{"formula": "Sn2RhCa", "sg": "P21/m, no. 11", "xc": "r2SCAN+D3(BJ)", "volume [Å³ per atom]": 22}
{"formula": "Pt2Co (0 0 1) surface", "sg": "I41/amd, no. 141", "case": "17.2 Å slab", "xc": "r2SCAN meta-GGA", "work function [eV]": 5.2}